Calculated properties

KNaEuNbO5 in P4/nmm, (100) face, terminated by 2 O over KNaEuNbO by DFT (r2SCAN) => theoretical gap at face 0.83 eV
GeSi15 in P-1, (113) surface, ending in GeSi15 over GeSi15 by DFT (r2SCAN) => theoretical gap at face 0.36 eV
V2Se9 in C2/c, (11-1) face, terminated by Se over Se and Se by r2SCAN+rVV10 => theoretical gap at face 0.89 eV
LaRhO3 in Pnma, (100) surface, ending in 2 O over La by DFT (r2SCAN) => theoretical gap at face 0.44 eV
YMoO4 in C2/c, (010) face, terminated by 2 O over Y by r2SCAN+U => theoretical gap at face 0.67 eV
SrCaSn in Pnma, (001) face, terminated by Sr over Sn by DFT (r2SCAN) => theoretical gap at face 0.47 eV
Au2SnF8 in P-1, (1-11) face, terminated by F over F and AuF by r2SCAN+rVV10 => theoretical gap at face 1.54 eV
chromium nitride in Immm, (211) face, terminated by N over Cr by DFT (r2SCAN) => theoretical gap at face 0.00 eV
RbBaPS4 in Pnma, (101) face, terminated by Rb over 2 S by r2SCAN+rVV10 => theoretical gap at face 2.15 eV
K4Fe2O5 in P21/c, (011) face, terminated by O over K by r2SCAN+U => theoretical gap at face 0.93 eV
BaZn2V2O8 in P-3, (0001) face, terminated by O over Zn by DFT (r2SCAN) => theoretical gap at face 3.71 eV
rocksalt cesium hydride in Fm-3m, (111) face, terminated by half a plane of H over Cs by r2SCAN+rVV10 => theoretical gap at face 2.10 eV